{"compound": "luzonite Ga₃AlAs₄", "space_group": "P4̄3m", "system": "Pt_Ga center, atomically ordered alloy", "method": "r2SCAN", "closest platinum–arsenic distance, charge state +2 [Å]": 2.43, "platinum displacement from the lattice site in the +2 charge state [Å]": 0.07, "closest platinum–arsenic distance, charge state -2 [Å]": 2.42, "platinum displacement from the lattice site in the -2 charge state [Å]": 0.05}